Calculated properties

Crystal & Symmetry & System & Functional & Result & observed \\
\hline
MgTiZn2 & Fm-3m & (110) surface plane, thickness t = 11.1 Å & HSE12 & WF 4.36 eV & - \\
cubic aluminium nitride & F-43m & - & DFT-LDA & computed max. energy gap near EF 3.243 eV; computed highest occupied to lowest unoccupied eigenvalue gap 3.243 eV & band gap = 5.4 eV (zincblende, 298 K) \\
CsRbLa2O4 & P-6m2 & (11-20) surface plane, thickness t = 7.4 Å & DFT-LDA & computed minimum direct band gap 1.733 eV & - \\
Au8CuGe2 & C2/m & - & PET-OMat-S (machine-learned potential) & lowest zone-centre optic mode frequency (negative when imaginary) 20.22 cm^-1 & - \\
Ca2Pd3AuSi4 & P-4m2 & Cd-on-Au substitution (Cd_{Au}), substitution level 1/4 & PET-OMat-S (machine-learned potential) & substitution energy E_sub 0.94 eV & - \\
ReCl2Br2 & Immm & - & HSE06+D3(BJ) & computed max. energy gap near EF 2.151 eV; computed highest occupied to lowest unoccupied eigenvalue gap 2.151 eV; maximum spin magnetic moment on a single atom 1.380 μB & - \\
Sc4Pt3Ga & R-3m & (11-20) surface plane, thickness t = 9.3 Å & HSE06 hybrid DFT & DOS near EF (about ±0.2 eV) 0.523 states/eV per atom & - \\
α-titanium & P6_3/mmc & Cu at a substitutional site (Cu_{Ti}), substitution level 1/36 & SevenNet-l3i5 (machine-learned potential) & substitution energy E_sub -0.14 eV & - \\